PBEsol ΔSCF on r2SCAN+rVV10 geometries predicts that an O atom (bonded to C; one of 5 alike) of intact adsorbed W(CO)6 on surface-fluorinated (-111)-oriented monoclinic HfO2 (fluorine areal density 18.3 nm⁻²) (adsorbed at a surface density of 0.76 × 10¹⁴ per cm²) (remark: its lab check passed, but had no case like this; the surface is metastable, as it has a lower form; a bond of the surface opens) has a core-level O 1s binding energy (from the vacuum level of the adsorbate-free surface, calibrated to one measured line) of 539.58 eV and a core-level O 1s binding-energy shift (relative to the substrate's own line) of 1.75 eV.